DFT results

* Cr2OSBr2 (Pmmn), at 1 GPa: r2SCAN+rVV10 maximum spin magnetic moment on a single atom 2.745 μ_B
* SrCuBi (P-6m2): DFT-PBEsol (remark: without LO-TO splitting) highest phonon wavenumber at q = 0 (without LO–TO splitting) 177 cm-1
* Hg2Mg5S4Se3 (R3m), +4.5% biaxial strain in the (11-20) plane: DFT-HSE06 c 74.00 angstrom, density ρ 3.994 g/cc, nearest-neighbor distance averaged over all atoms 2.556 angstrom, min. S–1NN distance 2.511 angstrom, longest S bond length in the first coordination shell 2.624 angstrom, strain perpendicular to the (11-20) plane -3.854 %
* MnS2 (Fd-3m), on the lattice of TiS2: DFT-HSE06 magnetization M 1.0 μB/atom
* FeNi2Al4 (I4/mmm): MACE-MPA-0 (machine-learned potential) lowest optical phonon frequency at Γ (imaginary shown as negative) 80.87 cm-1
* MoFe3 (Pmmn): EAM (force field) (remark: doubtful: it relaxed to a cell whose proportions differ from the given one's by over 8%; without LO-TO splitting) highest phonon wavenumber at q = 0 (without LO–TO splitting) 297 cm-1
* AlB4Sb3As2 (R3m), +1.5% uniaxial strain along [11-20]: DFT-PBEsol calculated electronic band gap 0.0 eV
* NiCu2 (C2/m), at 16 GPa: WC N(E) within ~0.2 eV of EF 0.662 states/eV per atom
* FrKNaP (P-3m1): DFT-r2SCAN calculated direct band gap 0.308 eV
* LiLa2TaO6 (P21/c): MACE-MPA-0 (machine-learned potential) formation energy -3.3 eV atom⁻¹
* Sr2ScFe3O9 (P-3m1), on the lattice of Sr2LaFe3O9: DFT-PBEsol magnetization M 0.6 μB/atom
* C14H12N2O4 (P-1): r2SCAN+D3(BJ) (remark: doubtful: the cell may not be fully relaxed) electron effective mass m* 3.05 m_0
* Ba2SnTiO6 (P4/mmm), started as Pmm2: DFT-r2SCAN atomic volume 13 Å3/atom
* Ru4CoPtAl6 (P4/mmm), -1% biaxial strain in the (001) plane: DFT-r2SCAN strain perpendicular to the (001) plane 0.828 %
* TiFeN (P4/nmm): DFT-r2SCAN formation energy -1.2 eV atom⁻¹
* FeAg3C6N6 (P-31m): DFT-PBEsol calculated electronic band gap 0.0 eV